When Li on Zn's site in zinc-blende ZnSe (space group F-43m) (in the growth that favours it most) is calculated with r²SCAN with HSE06 band edges, the defect formation energy at mid-gap is -0.03 eV.